When the band of the O-H stretch of OH bonded to Hf and Si (one mode per cell) at the reacting site before the step Hf-O-H* + HfCl4 → Hf-O-HfCl3* + HCl (earlier: HfCl4 binds at O-H and loses Cl as HCl, then H2O replaces the grafted group's Cl with OH, releasing HCl (three times)) on low-cristobalite SiO₂(101) (single-silanol coverage: 4.9 nm⁻²) (cell covering 1.6 square nanometres) is calculated with r2SCAN+rVV10 (remark: such values missed their lab check in r2SCAN+rVV10), the harmonic wavenumber is 3693 cm-1, the anharmonic wavenumber (Morse estimate) is 3501 cm-1 and the harmonic wavenumber with D in place of H is 2688 cm-1.